Computed values

surface reaction NiCl(ads) + H(ads) → Ni(ads) + HCl(ads) on NiAl(110), Al/Ni-terminated; rev-vdW-DF2 (remark: this method missed its lab check; only an estimate, as no saddle converged; the top lies below the separated reactants or products); barrier height from the separately adsorbed reactants 1.48 eV